r²SCAN predicts that rhombohedral AsGaSe in R-3m has a formation energy of -0.4 eV per atom.

r²SCAN+rVV10 gives Ag2BeSnSe4 in I-4 a formation energy of -0.4 eV per atom.

Experimentally, Tl2WO4 (phase not stated) has a formation enthalpy of -1159 kJ/mol (298 K). r²SCAN+U predicts that Tl2WO4 in P-1 has a formation energy of -1.7 eV per atom.

r²SCAN+rVV10 gives monoclinic CuRb2Se2Te2V in C2/c a formation energy of -0.9 eV per atom.

r²SCAN gives hexagonal Pa3Si in P63/mmc a formation energy of -0.2 eV per atom.

r²SCAN+rVV10 gives PdW4Mo3S14 in R3 a formation energy of -0.9 eV per atom.

r²SCAN gives MgMoN2 in R-3m a formation energy of -0.8 eV per atom.

r²SCAN predicts that orthorhombic CSiThW2 in Cmcm has a formation energy of -0.4 eV per atom.

r²SCAN gives orthorhombic Co2MnSn3 in Cmmm a formation energy of 0.0 eV per atom.

r²SCAN predicts that rhombohedral B6NpO12 in R-3 has a formation energy of -2.6 eV per atom.

optB86b-vdW gives orthorhombic Cl4HIn5O6 in Cmc21 a formation energy of -1.5 eV per atom.

r²SCAN+rVV10 gives tetragonal AsZr2 in I4/mmm a formation energy of -1.0 eV per atom.

PBE0 gives CaPoO3 in R-3 a formation energy of -1.9 eV per atom.

r²SCANh gives Zn2V2O7 in P-1 (no spin) a formation energy of -2.3 eV per atom.

r²SCAN+rVV10 gives trigonal GeTeY in P-3m1 (NM calculation) a formation energy of -1.0 eV per atom.

r²SCAN predicts that Ni6BP2 in P-62m has a formation energy of -0.5 eV per atom.

r²SCAN+rVV10 gives Tl4SeCl2 in I-42d a formation energy of -0.8 eV per atom.

r²SCAN gives tetragonal B6NNi20Sn3 in I4mm (NM calculation) a formation energy of -0.2 eV per atom.

r²SCAN+rVV10 predicts that rhombohedral BaO2Rb2 in R-3m has a formation energy of -1.8 eV per atom.

r²SCAN predicts that tetragonal GeLa2Na2O10Ti2 in I4/mmm has a formation energy of -3.0 eV per atom.

r²SCAN predicts that TaNbB2 in Amm2 has a formation energy of -0.9 eV per atom.

In experiments on BeS (F-43m), the formation enthalpy is -233.9 kJ/mol (298 K). r²SCAN+rVV10 predicts that B3 BeS has a formation energy of -1.2 eV per atom.

r²SCAN+rVV10 gives orthorhombic BaCsIn2Ru8Sn5Ta3 in Pmm2 a formation energy of -0.3 eV per atom.

Experiment gives O2Ti (rutile, P42/mnm) a formation enthalpy of -945 kJ/mol, or -3.26 eV/atom (298 K). r²SCAN+U gives bronze-phase O2Ti a formation energy of -3.3 eV per atom.

r²SCAN predicts that tetragonal BaCoGaGe2 in I4mm has a formation energy of -0.3 eV per atom.

r²SCAN+rVV10 gives rhombohedral Si6Tl in R-3m (NM calculation) a formation energy of 0.1 eV per atom.

r²SCAN predicts that orthorhombic Al3CaY5 in Pnma has a formation energy of -0.3 eV per atom.

r²SCAN predicts that tetragonal Ga2La4O in I4/mmm has a formation energy of -1.2 eV per atom.

r²SCAN gives orthorhombic Hf2NO2Ta in Amm2 a formation energy of -2.3 eV per atom.

r²SCAN predicts that trigonal Be3Cu29Ge4 in P31m has a formation energy of 0.0 eV per atom.

r²SCAN+rVV10 predicts that cubic In in I-43d has a formation energy of 0.0 eV per atom.

r²SCAN+rVV10 gives orthorhombic O6PdSn2Sr in Cmmm a formation energy of -2.0 eV per atom.